DFT results

* MoSSe, sheet, +2% biaxial strain in its plane: r2SCAN strain energy 11.14 meV atom⁻¹, average in-plane stress (tensile positive) 2.950 N/m
* Si2C3 (space group R3m), at 6 GPa: PBEsol density of states within about 0.2 eV of the Fermi energy 0.063 states/eV per atom
* BaCaTi2O6 (space group P4/mmm), +1% uniaxial strain along [001]: PBE CBM effective mass 0.59 m_0
* HfRhGe (space group P-62m), +2% biaxial strain in the (0001) plane: SevenNet-0 (machine-learned potential) V/N 16.8 Å³/atom